Calculated properties

## added oxygen atom in amorphous Ta₂N, in one cell, at the most stable site, with nearby atoms Ta 1.99, Ta 2.14, Ta 2.36 Å away, without zero-point energy
PBEsol on rescaled r2SCAN geometries results
remark: not checked against measurements; a most stable site has a host atom moved to another place, and a lower one may have been missed; a learned potential made the glass
solution energy E_sol at the lowest-energy site (per atom, referenced to triplet O₂ gas): -3.70 eV

## neutral Ga–P bond hydrolysis in Ga(OH)₂(H₂O)–PH₂ (GaP cluster model) in water, 2 further explicit waters, in pure water, hydrolysis
ωB97M-V/C-PCM//B3LYP-D4 results
remark: this method missed its lab check; includes the metal's uptake of water; the metal may hold too few waters
relative Gibbs energy of the pre-reactive complex (25 °C, separated reactants as zero): -13.5 kJ mol⁻¹
G(TS1) − G(separated reactants) for H transfer at 25 °C: 59.5 kJ mol⁻¹
free-energy change at 25 °C from the separated reactants to the intermediate with the bond unbroken and no new group besides water on the metal: 17.7 kJ mol⁻¹
Gibbs free energy of the product complex relative to the separated reactants at 25 °C: -12.1 kJ mol⁻¹

## (2×1)-reconstructed Si(100) surface with one Si–OH and one Si–H per dimer, all Si–OH on the same side of the row, N atom (bonded to 2 C and Ta; N-C 1.45 Å, N-Ta 2.06 Å; one of 4 alike) of intact adsorbed Ta(NMe2)5, coverage 0.85 per nm²
r2SCAN ΔSCF on r2SCAN+rVV10 geometries results
remark: not checked against measurements
core-level N 1s binding-energy shift (relative to N bonded to 2 C and Ta in gaseous Ta(NMe2)5, 1.44, 1.45 and 2.03 Å from its heavy neighbours): -0.79 eV
initial-state part of the N 1s shift (relative to N bonded to 2 C and Ta in gaseous Ta(NMe2)5, 1.44, 1.45 and 2.03 Å from its heavy neighbours): 0.29 eV
final-state (screening) part of the N 1s shift (relative to N bonded to 2 C and Ta in gaseous Ta(NMe2)5, 1.44, 1.45 and 2.03 Å from its heavy neighbours): -1.08 eV

## transition state (TS) of CH₃CH₂SH(g) + Si(OCH₃)(OSiH₃)₃(g) → CH₃OH(g) + Si(OSiH₃)₃(SCH₂CH₃)(g), singlet path; second reactant: a molecular model of a methoxy group; surface modeled: silica
ωB97X-D3(BJ) results
bond-breaking H···S distance: 1.71 angstrom
MBO of the breaking H–S bond: 0.47
bond-breaking Si···O distance: 1.77 angstrom
MBO of the breaking Si–O bond: 0.83
H···O separation in the nascent bond: 1.13 angstrom
Mayer bond order of the developing hydrogen–oxygen bond: 0.49

## a-Al₂O₃ with OH coverage of 7.2 nm⁻², N atom (bonded to N and C, and to Al of the surface) of intact adsorbed benzotriazole, coverage 0.90 per nm²
PBEsol ΔSCF on r2SCAN+rVV10 geometries results
remark: its lab check passed, but had no case like this; one small patch, and a learned potential made the glass; the surface is metastable, as it has a lower form
N 1s XPS binding energy referred to the vacuum level of the surface before adsorption and calibrated to a single measured peak: 405.49 eV

## dissociation of adsorbed CHCHCHCCCH into adsorbed CHCHCHCC and CH on Si-terminated hexagonal MoSi₂(101̄1)
optB88-vdW//rev-vdW-DF2 results
remark: not checked against measurements
ΔE_rxn (species adsorbed separately): -0.26 eV

## β-Si₃N₄(0001) surface with 6.0 NH₂/nm² and 6.0 NH/nm², reaction Hf-N-H* + AlCl3 → Hf-N-AlCl2* + HCl (next cycle's ligand exchange; following N-H* + HfCl4 → N-HfCl3* + HCl and then N-HfCl3* + NH3 → N-HfCl2(NH2)* + HCl and then N-HfCl2(NH2)* + NH3 → N-HfCl(NH2)2* + HCl and then N-HfCl(NH2)2* + NH3 → N-Hf(NH2)3* + HCl; the grafted Hf is bonded to one N and two NH2 of the surface), 1.50 nm² cell
ωB97M-V//r2SCAN+rVV10 results
remark: not checked against measurements
ΔE_ads before reaction (negative if bound): -3.28 eV
energy of reaction between isolated reactants and isolated products: -1.56 eV
E_rxn with the gaseous product still adsorbed, relative to the separated reactants: -2.00 eV
product desorption energy: 0.44 eV

## solid C11H23PSi (SMILES C[Si](C)(C)P1C2CCCC1CCC2), molecular crystal, space group P21/c, 4 formula units per primitive cell
r2SCAN+rVV10//rev-vdW-DF2 results
remark: the same calculation in rev-vdW-DF2 missed its lab check on differences between like compounds
static-lattice sublimation energy: 105.0 kJ mol⁻¹
enthalpy of sublimation at 298 K, estimated as the static sublimation energy minus 2RT: 100.0 kJ mol⁻¹